Calculated properties

Hf2TiS3Se3 (space group P3m1), As substituting for Se (site 1 of 3), 1 in 12
functional: PBE+D3(BJ)
remark: doubtful
net spin moment of the cell: 0.333 μB
largest spin moment on one atom: 0.048 μB

GaInAg₂S₄ (space group I4̄, #82), Ag_Ga⁰ center, 32-atom cell
functional: revPBE
net spin moment of the cell: 0.013 μB
largest spin moment on one atom: 0.001 μB

ZrHfSi₂O₈ (space group I4̄m2, #119), V_Si⁰ center (site 1 of 2), 36-atom cell
functional: PBE
net spin moment of the cell: 4 μB

AlGaIn₅N₇ (space group Cm, #8), Si_N center (site 2 of 7), 1 in 21
functional: PBE
remark: doubtful: the moment doesn't fit the electron count, so bands are partly filled on this k-mesh
net spin moment of the cell: 0.625 μB
largest spin moment on one atom: 0.128 μB

zinc-blende BP (space group F-43m), Zn substituting for B, 1 in 27
functional: r2SCAN
remark: doubtful
net spin moment of the cell: 0.411 μB
largest spin moment on one atom: 0.040 μB

B1 lead(II) selenide, V_Pb⁰ center, 32-atom cell
functional: LDA
net spin moment of the cell: 0.007 μB
largest spin moment on one atom: 0.001 μB

PtCdF₆ (space group R3̄, #148), Cd_Pt⁰ center, 32-atom cell
functional: PBE
remark: doubtful
net spin moment of the cell: 0.003 μB
largest spin moment on one atom: 0.000 μB

GeSiO₄ (space group C2, #5), V_Si⁰ center, 36-atom cell
functional: r2SCAN+D3(BJ)
net spin moment of the cell: 2 μB
largest spin moment on one atom: 0.669 μB